Compound  Space group  Case  Functional  Remark  Result
TaMoS4 (tantalum molybdenum sulfide)  P-6m2, hexagonal  -  GGA-PBE  -  density of states within about 0.2 eV of the Fermi energy 0.389 states/eV per atom
Hf2Ti6CN3  C2/m  -  PET-MAD-S 1.6 (machine-learned potential)  without LO-TO splitting  ω_max(Γ) 647 cm^-1
Hf2TiTaO8  P2/m  -  SevenNet-l3i5 (machine-learned potential)  without LO-TO splitting  ω_max(Γ) 724 cm^-1
rhombohedral BaO3Ti  R3m, rhombohedral  (0001)-plane biaxial strain: +1.5%  GGA-PBEsol  doubtful: the result may have an error that comes from the set-up or the analysis  reciprocal of the direction-averaged inverse hole effective mass 1.305 m_0
AuCu9Sn2  P3m1  -  SevenNet-l3i5 (machine-learned potential)  -  VRH shear modulus G 15.68 GPa; Young's modulus E in the Hill approximation 44.38 GPa; elastic stiffness coefficient c11 113.7 GPa; elastic stiffness coefficient c12 93.81 GPa; elastic stiffness coefficient c13 66.21 GPa; elastic stiffness coefficient c33 111.4 GPa
gray antimony (Sb)  -  (0001)-plane biaxial strain: -2.4%  DFT-LDA  doubtful: the k-mesh, or the interpolation on it, may be too coarse  density of states within about 0.2 eV of the Fermi energy 0.183 states/eV per atom
Mo4S3Te5  Cm, monoclinic  uniaxial strain ∥ [100]: -1.5%  HSE06@PBE  -  calculated electronic band gap 0.63 eV
LuPdIn  P-62m  -  GGA-PBEsol  -  density of states within about 0.2 eV of the Fermi energy 0.625 states/eV per atom